Task: estimate the DFT-r2SCAN result for Sr2Cu5Zn5 (Pmmm).
Answer: average volume per atom 16.9 A^3/atom

Task: estimate the DFT-r2SCAN result for LaPd2CuGa2 (Cmmm).
Answer: bulk resistivity times mean free path along the axis where the product is largest 16.9 ×10⁻¹⁶ Ω m²

Q: What does r2SCAN+rVV10 give for orthorhombic sodium beryllium telluride (Na2BeTe2) (Ibam)?
A: The average volume per atom is 26.0 A^3/atom.

Task: estimate the DFT-r2SCAN result for rhombohedral ZnK2GeF6 (R-3).
Answer: mean Bader charge on potassium atoms 0.90 e, mean Bader charge on zinc atoms 1.50 e, mean Bader charge on germanium atoms 1.55 e and mean Bader charge on fluorine atoms -0.81 e

Q: What does r2SCAN shifted to the HSE06 gap with spin–orbit coupling give for Cs2KTaPo4 (I-42m)?
A: The refractive index for 589 nm light polarised normal to the c axis is 2.86 and the refractive index at 589 nm for light polarized along c is 2.94.

Task: estimate the r2SCAN+rVV10 result for monoclinic C15H19NO4S (P2_1).
Answer: E_f -0.28 eV per atom

Task: estimate the DFT-r2SCAN result for hexagonal CaRh2 intermetallic (P6_3/mmc).
Answer: unscreened Drude plasma energy 4.44 eV, lowest bare plasma energy over all polarisations 3.51 eV, lowest volume plasmon energy Ep 9.82 eV, negative of the ratio of the real to the imaginary part of the permittivity at 633 nm 0.28, absorptance averaged over the solar spectrum in the opaque limit 35 % and visible transmittance T_vis at a film thickness of 10 nm 22 %

Q: What does DFT-r2SCAN give for tetragonal Pt2AgZn2 intermetallic (P4/mbm)?
A: The principal component of the electric field gradient at the silver site is 6.84 ×10²¹ V/m², the asymmetry parameter of the electric field gradient at Ag is 0.00, the principal component of the electric field gradient at the zinc site is -5.43 ×10²¹ V/m², the asymmetry parameter of the electric field gradient at Zn is 0.70, the Zn NQCC (absolute value) is 16.0 MHz and the highest Zn NQR frequency is 4.45 MHz.